- Rb$_{2}$YNpTe$_{4}$ (P2/m): r²SCAN+rVV10 electric field gradient (EFG) V$_{zz}$ at yttrium nuclei 0.60 ×10²¹ V/m², EFG asymmetry parameter η at the Y site 0.42
- Ba$_{2}$Nd$_{2}$Fe$_{4}$O$_{11}$ (Cmmm): r²SCAN+U electron effective mass m* 2.20 m₀
- Sm2Zn6Ge3 (P-62m): r²SCAN electron occupation of the 4p subshell per germanium atom 3.7, occupied Ge 4p band centre relative to E$_{F}$ -3.44 eV
- CsOsCl$_{6}$ (R-3m): r²SCAN+rVV10 volume per atom 28.3 A^3/atom